Calculated properties

r2SCAN+rVV10 run on CaEuSi2P4 (I-4) finished: magnetic moment = 0.88 Bohr magnetons per atom
PBE run on LuLiO2 (R-3m) finished: magnetic moment = 0.00 Bohr magnetons per atom
r2SCAN+rVV10 run on SBr2 (I-42d) finished: magnetic moment = 0.00 Bohr magnetons per atom
r2SCAN+rVV10 run on FeCsF4 (P4/mbm) finished: magnetic moment = 0.00 Bohr magnetons per atom
r²SCAN run on CuYRb2Sb2 (P-4m2) finished: magnetic moment = 0.00 Bohr magnetons per atom
PBE run on ZrCoH3 (Cmcm) finished: magnetic moment = 0.00 Bohr magnetons per atom
r2SCAN+rVV10 run on RbRuIF5 (P21/m) finished: magnetic moment = 0.00 Bohr magnetons per atom
HSE06 run on Cu3BS3 (R-3) finished: magnetic moment = 0.00 Bohr magnetons per atom
r2SCAN+U run on CsCuVF6 (C2/c) finished: magnetic moment = 0.00 Bohr magnetons per atom
HSE06 run on VCsF3 (R-3m) finished: magnetic moment = 0.00 Bohr magnetons per atom
r2SCAN+rVV10 run on ordered AuI2.5Br0.5 (P1) finished: magnetic moment = 0.00 Bohr magnetons per atom
r²SCAN run on KBaBi6 (Fm-3m) finished: magnetic moment = 0.00 Bohr magnetons per atom
r²SCAN run on cubic spinel V2CoO4 finished: magnetic moment = 0.14 Bohr magnetons per atom; vs experimental value: saturation moment per atom 0.19 μB (spinel, 4.2 K)
r2SCAN+rVV10 run on CsNa3O2 (P-3m1) finished: magnetic moment = 0.00 Bohr magnetons per atom
r²SCAN run on CaLu2HfO4F4 (I-4) finished: magnetic moment = 0.00 Bohr magnetons per atom
r²SCAN run on ScTl3F6 (P-1) finished: magnetic moment = 0.00 Bohr magnetons per atom
r²SCAN run on WVCN (Pmm2) finished: magnetic moment = 0.00 Bohr magnetons per atom
r²SCAN run on MnS (Pbcm) finished: magnetic moment = 0.00 Bohr magnetons per atom
PBE run on KBaBe4As4 (P4/mmm) finished: magnetic moment = 0.00 Bohr magnetons per atom
r²SCAN run on NaAgO2 (Cmcm) finished: magnetic moment = 0.00 Bohr magnetons per atom
r²SCAN run on Ru3Mn3Si2P (P-62m) finished: magnetic moment = 1.43 Bohr magnetons per atom
r²SCAN run on ordered Ga0.5Al0.5N (R-3m) finished: magnetic moment = 0.00 Bohr magnetons per atom
PBE run on PbPdYLi (F-43m) finished: magnetic moment = 0.00 Bohr magnetons per atom
PBE run on K4As2O7 (C2/m) finished: magnetic moment = 0.00 Bohr magnetons per atom